Calculated properties

gas-phase ion-pair formation e⁻ + MoF5(NHMe) → MoF5⁻ + NHMe⁺ (rearranged) + e⁻
functional: PBE0-D3(BJ)//ωB97X-D3(BJ)
remark: not checked against measurements
thermodynamic energy threshold E_thr at 0 K: 5.03 eV